Computed values

Sc2AlN3 (I4/mmm) by HSE06 => theoretical lowest direct bandgap 1.480 eV
MoRh2 (Immm) by rev-vdW-DF2 => density of states within about 0.2 eV of the Fermi energy 1.104 states/eV per atom, average Fermi velocity 3.808 10⁵ m/s
InGaSSe (Pm) by r2SCAN+D3(BJ) => volume per atom 25.5 Å^3/atom
ordered AlP0.5As0.5 (R3m), +1.5% (0001) biaxial strain by LDA => volume per atom 21.9 Å^3/atom